Calculations on platinum interstitial in amorphous Ta75Si25 (largest-void insertion with ionic relaxation, mean of the per-site values) with r2SCAN (remark: a learned potential made the glass) yield a Bader partial charge of platinum at rest, not at the saddle point of -1.88 e, a Bader volume of Pt at rest of 20.8 Å3, a Pt magmom, relaxed site of 0 μB and a first-neighbour distance of the Pt atom at its local energy minimum of 2.42 Å.

Calculations on Ir on Si's site in alpha-quartz SiO2 in P3221 (charge -1, spin 1, about C2 symmetry, nucleus: Si with 4 O at 1.60 to 1.62 Å, 3.03 Å from the atom with the most spin, mean of 2 alike) with DD-PBE0 on HSE06 geometries yield a net spin within the atom's Voronoi cell of 0.001 electrons.

With DD-r²SCAN, we obtain for the complex formed by a Si dopant on a Hf site and an interstitial H atom (Si_Hf–H_i) in monoclinic hafnium oxide (spin state with total moment 1 μB for defect charge 0 and 0 μB for defect charge -1) (remark: one charge is never the lowest (negative U); such values missed their lab check) a reorganization energy in charge state 0, from the optimized geometry of charge state -1 of 2.30 eV and a reorganization energy in charge state -1, from the optimized geometry of charge state 0 of 2.94 eV.

Calculations on the complex formed by an O dopant on a F site and interstitial F (O_F–F_i) in α-calcium fluoride (charge 0, C3v symmetry, local vibrational mode: the only one found about its light atoms, mainly a stretch of F-O) with PBEsol at r²SCAN's lattice (remark: the ground state's spin is unsure; the defect has a further local mode, which wasn't calculated) yield a wave number within the harmonic approximation of 887 cm-1.

With PBEsol on HSE06 geometries, we obtain for the complex formed by a Nb dopant on a Zr site and a Si dopant on a Zr site (Nb_Zr–Si_Zr) in monoclinic zirconia (charge 0, spin 1/2, about C1 symmetry, nucleus: O with 1 Si at 1.68 Å, 2 Zr at 2.36 to 2.82 Å and 1 Nb at 2.51 Å, 2.51 Å from the atom with the most spin) a ¹⁷O Fermi contact term of -2.43 MHz, an A_dip(¹⁷O) (A∥ = A_iso + 2A_dip) of -1.64 MHz, a ¹⁷O quadrupolar coupling constant CQ of -4.83 MHz and a net spin within the atom's Voronoi cell of 0.015 electrons.

With HSE06 on r²SCAN geometries, we obtain for an O atom (bonded to 4 In and 1 Zn; to 3 In and 1 Zn without the defect; 3.46 Å from the defect) at an O vacancy holding one H (charge -1; as H on metal; the missing O was bonded to 2 In and 2 Zn; nearest metals In at 1.4 Å, In at 2.3 Å, Zn at 2.4 Å, Zn at 3.1 Å and Zn at 3.1 Å) in amorphous indium gallium zinc oxide with an atomic ratio of In:Ga:Zn = 2:1:3 (remark: such values missed their lab check; a learned potential made the glass; it may ionize in a larger cell; metals trap two of the electrons, and in HSE06 such forms are almost never as stable as charge +1) a C_Q(¹⁷O) of 2.22 MHz.

With r²SCAN-D4/SMD//B3LYP-D4, we obtain for the aqueous cleavage of the Si-Ge bond of SiH2(GeH3)-GeH3 (a cluster model of SiGe) by F⁻ (1 further explicit water, etchant at 1 mol/L, associative path) (remark: this method missed its lab check; no saddle was found, so a constrained structure stands in for it; with so few waters the separated reactants lie too high, so the etchant seems too reactive) a G(TS2) − G(separated reactants) for the Si–Ge bond-breaking step at 25 °C of 27.6 kJ/mol and a ΔG(TS3, Si–O formation) vs. separated reactants at 25 °C of 34.8 kJ/mol.

Calculations on the complex formed by a P dopant on a Si site and a vacancy on the Si sublattice (P_Si–V_Si) in zinc-blende Si0.5Ge0.5 in F-43m (ordered compound, not a random alloy, M_tot(q = +1) = 0 μB, M_tot(q = 0) = 1 μB) with r2SCAN (remark: the same atoms are lower as another defect; the spin is unsure; such barriers missed their lab check, and real ones can be far lower) yield an activation barrier for capture of an electron at charge +1, Marcus model of 2.08 eV, a classical hole capture barrier at charge 0 from the configuration coordinate diagram of 0.00 eV and a Marcus barrier for hole capture in charge state 0 of 0.00 eV.